{"compound": "a-HfO₂/a-In₂O₃ stack", "system": "Hf atom (bonded to 6 O at 2.03 to 2.36 Å; 3.1 Å from the defect's centre; 0.5 Å into the amorphous HfO2 from the interface) at an O vacancy with added N (charge +4; spin moment 1 μB; 0.3 Å into the amorphous In2O3 from the interface) in a stack", "method": "PBEsol ΔSCF on HSE06 geometries", "remark": "atoms' shifts narrowly missed their lab check; one small model of the interface; includes a wider rearrangement of the stack; atoms move off their sites; the frozen core made Hf's shifts 21% too large in test molecules", "initial-state contribution to the Hf 4f core-level shift relative to the same atom without the defect [eV]": 0.61, "Hf 4f ΔBE, final-state part (with defect minus without, same atom) [eV]": -0.05}